r2SCAN run on ordered In0.25Al0.75As (P-43m), bromine replacing arsenic, alloy with ordered site occupancies finished: nearest-neighbour Br–Al distance, charge state 0 = 2.47 Å, Br displacement from the ideal lattice site, charge state 0 = 0.98 Å
r2SCAN run on Al7BN8 (Cm), bromine replacing nitrogen, ordered alloy, 2a site coordinated by 1 B and 3 Al at an average distance of 1.83 Å (remark: this charge state isn't settled) finished: nearest-neighbour Br–Al distance, charge state +2 = 2.29 Å, Br displacement from the ideal lattice site, charge state +2 = 0.15 Å, nearest-neighbour Br–Al distance, charge state 0 = 2.29 Å, Br displacement from the ideal lattice site, charge state 0 = 0.06 Å, nearest-neighbour Br–B distance, charge state -2 = 1.90 Å, Br displacement from the ideal lattice site, charge state -2 = 1.79 Å